Computed values

Compound, Space group, System, Functional, V/N [Å^3/atom]
rhombohedral Cd3Zn2Se2Te3, R3m, -0.75% isotropic strain within the (0001) plane, r2SCAN+D3(BJ), 29.1